Computed values

At the r²SCAN level, triclinic Ba1 Bi1 Ir1 O6 Sr1 [P1, no. 1] (remark: doubtful) shows a mixing energy relative to Ba$_2$IrBiO$_6$ and Sr$_2$IrBiO$_6$ in the P-1 structure of 9.627 meV atom⁻¹.